Calculated properties

Q: What does DFT-r2SCAN give for Li2TiO2 (P3m1)?
A: The shear modulus G is 30 GPa and the modulus of elasticity in tension is 78 GPa.

Task: estimate the r2SCAN+rVV10 result for YThGeAs (R3m).
Answer: shear modulus G 51 GPa and modulus of elasticity in tension 127 GPa

Q: What does DFT-r2SCAN give for Sr6Ca2MgTe9 (P-3m1)?
A: The shear modulus G is 22 GPa and the modulus of elasticity in tension is 56 GPa.

Q: What does DFT-r2SCAN give for Fe2Ga3N5 (I-4m2)?
A: The shear modulus G is 88 GPa and the modulus of elasticity in tension is 228 GPa.

Task: estimate the DFT-r2SCAN result for HfZr2Ta2O11 (Pnma).
Answer: shear modulus G 86 GPa and modulus of elasticity in tension 229 GPa

Q: What does r2SCAN+rVV10 give for BaSnV2O7 (Pc)?
A: The shear modulus G is 20 GPa and the modulus of elasticity in tension is 51 GPa.

Task: estimate the DFT-r2SCAN result for GeSi7 (P-43m).
Answer: shear modulus G 67 GPa and modulus of elasticity in tension 163 GPa

Task: estimate the DFT-r2SCAN result for Sr2OI2 (Ibam).
Answer: shear modulus G 10 GPa and modulus of elasticity in tension 28 GPa

Q: What does DFT-r2SCAN give for Ni2GaSi2 (P63/mmc)?
A: The shear modulus G is 60.2 GPa and the modulus of elasticity in tension is 159 GPa.

Task: estimate the DFT-r2SCAN result for MgTaVCoIr2Sb3 (Cm).
Answer: shear modulus G 74 GPa and modulus of elasticity in tension 192 GPa

Task: estimate the DFT-r2SCAN result for LuS2 (C2/m).
Answer: shear modulus G 25 GPa and modulus of elasticity in tension 63 GPa

Task: estimate the DFT-PBEsol result for BiCuTe2 (R3m).
Answer: shear modulus G 18 GPa and modulus of elasticity in tension 49 GPa

Q: What does r2SCAN+rVV10 give for LiNdO2 (P21/c)?
A: The shear modulus G is 64 GPa and the modulus of elasticity in tension is 162 GPa.

Task: estimate the r2SCAN+D4 result for Zr2CBr2 (P-3m1).
Answer: shear modulus G 28 GPa and modulus of elasticity in tension 71 GPa

Q: What does DFT-r2SCAN give for Ta2B (ditantalum boride) (I4/mcm)?
A: The shear modulus G is 194 GPa and the modulus of elasticity in tension is 466 GPa.

Q: What does DFT-r2SCAN give for Lu4B6O15 (R3)?
A: The shear modulus G is 36 GPa and the modulus of elasticity in tension is 93 GPa.